DFT results

| formula | symmetry | case | theory | AMSET power factor S²σ at optimal hole doping at 600 K [μW/(cm K²)] | peak p-type ZT at 600 K with an assumed lattice thermal conductivity |
|---|---|---|---|---|---|
| LiH | P6_3/mmc | temperature: 600, bands: hse06, carriers: holes, doping: 20 | AMSET (r2SCAN's bands fitted to HSE06's, with spin-orbit coupling) | 47.1 | 1.28 |